Simulation summary

compound  space group  system  experiment  functional  result
AuBSe2  I-42d, no. 122  -  -  GW (G0W0 from HSE06)  strong-absorption onset (α = 10 μm⁻¹) 2.853 eV; reflectance at 589 nm 30.50 %; refractive index at 589 nm 3.465; imaginary part of the refractive index at 589 nm 0.076; refractive index at 193 nm 2.049; imaginary part of the refractive index at 193 nm 1.633
Au4InGaAl2S8  Amm2, no. 38  -  -  r2SCAN meta-GGA  strong-absorption onset (α = 10 μm⁻¹) 2.529 eV; reflectance at 589 nm 25.43 %; refractive index at 589 nm 3.004; imaginary part of the refractive index at 589 nm 0.286; refractive index at 193 nm 2.456; imaginary part of the refractive index at 193 nm 1.647
BaBF5  Pmn2_1, no. 31  -  -  MGGAC  strong-absorption onset (α = 10 μm⁻¹) 9.777 eV; reflectance at 589 nm 3.300 %; refractive index at 589 nm 1.444; imaginary part of the refractive index at 589 nm 0.000; refractive index at 193 nm 1.518; imaginary part of the refractive index at 193 nm 0.000
NaCuIn2Se4  Fmm2  -  -  TASK  strong-absorption onset (α = 10 μm⁻¹) 2.064 eV; reflectance at 589 nm 22.76 %; refractive index at 589 nm 2.705; imaginary part of the refractive index at 589 nm 0.529; refractive index at 193 nm 2.079; imaginary part of the refractive index at 193 nm 1.246
orthorhombic BaCu2Se2  -  -1.5% (001) biaxial strain  -  GW (G0W0 from r2SCAN)  strong-absorption onset (α = 10 μm⁻¹) 2.149 eV; reflectance at 589 nm 30.75 %; refractive index at 589 nm 3.430; imaginary part of the refractive index at 589 nm 0.431; refractive index at 193 nm 2.398; imaginary part of the refractive index at 193 nm 1.668
KFeF6  R-3  on the lattice of KOsF6  -  DFT (PBEsol)  strong-absorption onset (α = 10 μm⁻¹) 2.206 eV; reflectance at 589 nm 16.98 %; refractive index at 589 nm 2.369; imaginary part of the refractive index at 589 nm 0.253; refractive index at 193 nm 0.929; imaginary part of the refractive index at 193 nm 1.685
silver aluminum disulfide  R3m, no. 160  -  AgAlS2 (chalcopyrite, I-42d): refractive index = 2.3  r2SCAN50  strong-absorption onset (α = 10 μm⁻¹) 6.188 eV; reflectance at 589 nm 14.88 %; refractive index at 589 nm 2.256; imaginary part of the refractive index at 589 nm 0.000; refractive index at 193 nm 3.196; imaginary part of the refractive index at 193 nm 0.300
Cd3HgS4  Amm2, no. 38  (010) in-plane biaxial strain of +1.5%, no out-of-plane cell relaxation  -  DD-PBE0  strong-absorption onset (α = 10 μm⁻¹) 2.802 eV; reflectance at 589 nm 18.65 %; refractive index at 589 nm 2.457; imaginary part of the refractive index at 589 nm 0.361; refractive index at 193 nm 2.003; imaginary part of the refractive index at 193 nm 1.265
Mg2ZnCdO4  P1, no. 1  Cm atomic arrangement  -  HSE06 hybrid DFT  strong-absorption onset (α = 10 μm⁻¹) 4.425 eV; reflectance at 589 nm 9.978 %; refractive index at 589 nm 1.923; imaginary part of the refractive index at 589 nm 0.000; refractive index at 193 nm 2.130; imaginary part of the refractive index at 193 nm 0.491
LaCu2BiO2Te2  Cmm2, no. 35  -  -  r2SCAN meta-GGA  strong-absorption onset (α = 10 μm⁻¹) 1.759 eV; reflectance at 589 nm 37.24 %; refractive index at 589 nm 3.895; imaginary part of the refractive index at 589 nm 0.929; refractive index at 193 nm 1.714; imaginary part of the refractive index at 193 nm 2.249
Li4CdN2  C2/m, no. 12  -1.2% (0001) biaxial strain  -  DFT (PBEsol)  strong-absorption onset (α = 10 μm⁻¹) 1.946 eV; reflectance at 589 nm 32.50 %; refractive index at 589 nm 3.491; refractive index at 193 nm 1.536; imaginary part of the refractive index at 193 nm 1.240
InSbSSe2  P3m1, no. 156  -1% axial strain in the [11-20] direction  -  M05-2X  strong-absorption onset (α = 10 μm⁻¹) 3.661 eV; reflectance at 589 nm 27.07 %; refractive index at 589 nm 3.169; imaginary part of the refractive index at 589 nm 0.000; refractive index at 193 nm 2.302; imaginary part of the refractive index at 193 nm 3.448